Simulation summary

According to r2SCAN on HSE06 geometries, Mn at a substitutional site (Mn_Si) in diamond cubic Si [Fd-3m] (charge -2, spin 5/2, about Td symmetry, nucleus: Si with 4 Si at 2.35 to 2.36 Å, 7.71 Å from the atom with the most spin, mean of 12 alike) has a net spin within the atom's Voronoi cell of 0.005 electrons.